Computed values

Compound & Space group & Theory & Energy relative to the composition-weighted average of CdTe and HgTe in their Fm3̄m forms [meV/atom] \\
\hline
tetragonal HgCdTe₂ & #123 & PET-OMat-S (machine-learned potential) & -0.138 \\